Calculated properties

When Mn_Mg in B1 MgO (neutral, 5 unpaired electrons) is calculated with HSE06 (partly with r²SCAN force constants) + T-matrix (remark: not checked against measurements; leaves out scattering by the defect's spin or reorientation), the resonant phonon-scattering frequency is 5.8 THz.
We ran HSE06 (partly with r²SCAN force constants) + T-matrix on W on Si's site in 3C-SiC (F-43m) (charge +2) (remark: not checked against measurements; the defect's scattering is probably a little low; a weak resonance can come from the cell's size; from a small supercell, whose images affect the defect strongly) and found that its resonant phonon-scattering frequency is 4.1 THz.
We ran HSE06 (partly with r²SCAN force constants) + T-matrix on Zn on Si's site in diamond cubic Si (Fd-3m) (charge -2) (remark: not checked against measurements) and found that its resonant phonon-scattering frequency is 2.9 THz.
When Ga on Al's site in zinc-blende AlP (F-43m) (neutral) is calculated with r²SCAN + T-matrix (remark: not checked against measurements), the resonant phonon-scattering frequency is 3.1 THz.
We ran HSE06 (partly with r²SCAN force constants) + T-matrix on N_O in ZnInGaO4 (R3m) (ordered model, (3 Ga + 1 Zn)-coordinated O site, neutral, 1 unpaired electron) (remark: not checked against measurements; leaves out scattering by the defect's spin or reorientation; the real, disordered material conducts heat much less well) and found that its resonant phonon-scattering frequency is 2.6 THz.
When Sb_Al in wurtzite AlN (charge -2) is calculated with PBEsol (partly with r²SCAN force constants) + T-matrix (remark: not checked against measurements; the defect's scattering is probably a little low; a weak resonance can come from the cell's size; from a small supercell, whose images affect the defect strongly), the resonant phonon-scattering frequency is 2.2 THz.
When Au_Ge in zinc-blende GeSi (ordered model, charge -1) is calculated with HSE06 (partly with r²SCAN force constants) + T-matrix (remark: not checked against measurements; rough, as its electronic state depends on the k-points; the real, disordered material conducts heat much less well; the force constants are rough), the resonant phonon-scattering frequency is 1.7 THz.
When substitutional zinc on the boron site in c-BN (charge state +1, 2 unpaired electrons) is calculated with PBEsol (partly with r²SCAN force constants) + T-matrix (remark: not checked against measurements; the defect's scattering is probably a little low; a weak resonance can come from the cell's size; leaves out scattering by the defect's spin or reorientation; rough, as its spin state depends on the k-points), the resonant phonon-scattering frequency is 6.3 THz.
When O_C in cubic diamond (C) (charge -2) is calculated with r²SCAN + T-matrix (remark: not checked against measurements), the resonant phonon-scattering frequency is 8.4 THz.
When H_i in B4 ZnO (charge +1) is calculated with PBEsol (partly with r²SCAN force constants) + T-matrix (remark: not checked against measurements; the defect's scattering is probably a little low; a weak resonance can come from the cell's size; rough, as an atom is too loosely held to be harmonic), the resonant phonon-scattering frequency is 1.5 THz.
We ran PBEsol (partly with r²SCAN force constants) + T-matrix on F_Sb in GaSb-I (neutral, F relaxed off the site, like an interstitial beside a vacancy) (remark: not checked against measurements; from a small supercell, whose images affect the defect strongly; the host's gap nearly or wholly closes in this functional; sensitive to a small gap between the defect's levels) and found that its resonant phonon-scattering frequency is 2.5 THz.
When F_As in cubic InAs (F-43m) (neutral, F relaxed off the site, like an interstitial beside a vacancy) is calculated with HSE06 (partly with r²SCAN force constants) + T-matrix (remark: not checked against measurements; rough, as a distortion around the defect is nearly unstable), the resonant phonon-scattering frequency is 2.7 THz.
When As_B in c-BP (charge +1, 1 unpaired electron) is calculated with HSE06 (partly with r²SCAN force constants) + T-matrix (remark: not checked against measurements; leaves out scattering by the defect's spin or reorientation; from a small supercell, whose images affect the defect strongly), the resonant phonon-scattering frequency is 4.1 THz.
When As_Ga in wurtzite GaN (P6_3mc) (neutral) is calculated with r²SCAN + T-matrix (remark: not checked against measurements), the resonant phonon-scattering frequency is 3.2 THz.
When H_O in alpha-Al2O3 (charge -1, H relaxed off the site, like an interstitial beside a vacancy) is calculated with r²SCAN + T-matrix (remark: not checked against measurements; the defect's scattering is probably a little low; a weak resonance can come from the cell's size), the resonant phonon-scattering frequency is 4.0 THz.
When Sb_P in zinc-blende GaP (neutral) is calculated with HSE06 (partly with r²SCAN force constants) + T-matrix (remark: not checked against measurements), the resonant phonon-scattering frequency is 2.2 THz.